DFT results

formula	symmetry	case	functional	remark	result
gallium- and fluorine-doped tetragonal Hf$_{0.5}$Zr$_{0.5}$O$_2$ (space group P42/nmc) with Ga on 6.25% of the cation sites and F on 3.12% of the anion sites	-	relaxed lattice parameters and positions (zero stress), one Hf$_{15}$Zr$_{15}$Ga$_2$O$_{62}$F$_2$ SQS, no configurational averaging	GGA-PBEsol	the same calculation in r2SCAN+rVV10 missed its lab check; the tetragonal cell is distorted, and is tetragonal only on average; the cell is held, and may deform if free; the atoms moved further after the cell was relaxed, which leaves some stress	mean static dielectric constant at fixed strain 37.4; ε$_{min}$^S (static, smallest principal value) 19.8; intermediate principal static dielectric constant at constant strain 40.3; largest principal low-frequency dielectric constant, clamped (fixed strain) 52.0
HfRuSb	F$\bar{4}$3m	crystal structure from r2SCAN	HSE06 + Boltzmann transport with a constant mean free path	not checked against measurements	transverse orbital magnetoresistance Δρ/ρ at Bλ = 100 T nm (averaged over three axes) 0.48 %; transverse orbital magnetoresistance Δρ/ρ at Bλ = 1000 T nm (averaged over three axes) 19 %; orbital LMR at B × MFP = 100 T nm (mean of three axes) 0.38 %; orbital LMR at B × MFP = 1000 T nm (mean of three axes) 15 %
HfCu$_2$P$_2$	P$\bar{3}$m1	crystal structure from r2SCAN	r²SCAN	-	average Fermi velocity 6.39 ×10⁵ m/s
Se–Ba pair (neutral atoms, isolated)	-	lowest-energy state found, ratio of the interatomic potential to the unscreened nuclear repulsion	scalar-relativistic r2SCAN	not checked against measurements	Coulomb screening factor for atoms 0.7 Å apart 0.0235; Coulomb screening factor for atoms 0.8 Å apart 0.0162; Coulomb screening factor for atoms 0.9 Å apart 0.0115; Coulomb screening factor for atoms 1 Å apart 0.00840; Coulomb screening factor for atoms 1.1 Å apart 0.00626; Coulomb screening factor for atoms 1.2 Å apart 0.00468
interstitial H in amorphous In-Ga-Zn oxide (In:Ga:Zn = 3:1:2)	-	168-atom sample no. 1	HSE06 + transition-state theory with r2SCAN prefactors	a learned potential made the glass; the activation energy is too high, to judge by measurements	effective activation energy of defect diffusion, charge state +1, 100 to 400 °C 0.91 eV; lg(D$_0$ / cm² s⁻¹), charge state +1, Arrhenius fit over 100–400 °C -2.6
single Cu atom adsorbed on W(211)	-	-	GGA-PBEsol	-	shortest interatomic distance to W at the equilibrium adsorption site (lowest in energy) 2.46 Å; Δz from the clean surface's topmost atom, at the most stable binding site 1.12 Å; Bader charge at the lowest-energy site -0.27 e; adatom local spin magnetic moment, magnitude, by Hirshfeld analysis at the energetically most favourable site 0.00 μB
a-In–Ga–Zn–O with cation ratio In:Ga:Zn = 2:2:1	-	O atom (bonded to 1 In, 1 Ga and 1 Zn; 3.25 Å from the defect) at interstitial H (charge -1; as a hydroxyl; nearest metals In at 2.6 Å, In at 2.6 Å, In at 2.7 Å, Ga at 2.8 Å and In at 2.8 Å)	r²SCAN	such values missed their lab check; a learned potential made the glass; it may ionize in a larger cell; metals trap two of the electrons, and in HSE06 such forms are almost never as stable as charge +1	¹⁷O C_Q 4.06 MHz; quadrupole asymmetry parameter η 0.27
MgAlSi	Pnma	-	r2SCAN + Boltzmann transport	this method missed its lab check	a-axis phonon-limited resistivity at 295 K 35.4 μΩ-cm; b-axis phonon-limited resistivity at 295 K 8.09 μΩ-cm; ρ$_c$(295 K), phonon-limited 10.6 μΩ-cm; phonon-limited electrical resistivity at 295 K, averaged over directions 12.2 μΩ-cm
rutile MgF$_2$	P4$_2$/mnm	interstitial Al atom	HSE	a lower state may be missing; the host's gap may be too narrow; this method missed its lab check	(3+/+) level relative to the valence band maximum 6.50 eV; (3+/+) level's depth below the conduction band minimum 2.97 eV
CsCl-type OsSi(110) with a flat, clean surface	-	primitive surface cell	PBEsol + Boltzmann transport	the same calculation in r2SCAN missed its lab check on pure metals	fraction of drift momentum lost in surface scattering, 1 - p (0 if specular) 0.533; one surface's contribution to (ρ − ρ$_0$)d in a thick film, averaged over all current directions 16.01 μΩ cm nm; resistivity increase due to surface scattering times film thickness, per surface, for thick films carrying current along [001] 5.09 μΩ cm nm; resistivity increase due to surface scattering times film thickness, per surface, for thick films carrying current along [1$\bar{1}$0] 26.87 μΩ cm nm; degree of diffuse electron scattering 1 - p without relaxation (0 when purely specular) 0.587; resistivity size-effect coefficient per surface, Δρ × t, thick-film limit, diffuse limit (p = 0) 30.04 μΩ cm nm
baddeleyite-type HfO$_2$	-	As-on-O substitution, charge +2, spin 1/2, on the O site with 3 Hf at a mean 2.08 Å, about C1 symmetry, nucleus: O with 3 Hf at 2.03 to 2.14 Å, 2.67 Å from the atom with the most spin	HSE	this charge is never the stable one	l = 1 component of the spin population in the atom's PAW sphere 0.031 electrons
gas-phase dissociation Ir(allyl)(CO)3⁻ (rearranged) → Ir(CO)3 + allyl⁻	-	-	ωB97M-V//ωB97X-D3(BJ)	not checked against measurements	dissociation energy (T = 0 K) 3.07 eV